Computed values

Formula  Space group  Theory  Magnetic moment per atom [Bohr magnetons per atom]
radium zirconium selenide (Ra2ZrSe4)  I4/mmm, #139  r²SCAN  0.0